According to r2SCAN meta-GGA, Fe$_3$Ni (R$\bar{3}$m, rhombohedral) has a maximum magnetic moment on an individual atom of 2.86 μB, a magnetic polarization J of 2.29 T, a magnitude of the spin polarisation of the Fermi-level density of states of 49 % and an energy of the lowest non-ferromagnetic order relative to the ferromagnetic state of 161 meV per magnetic atom.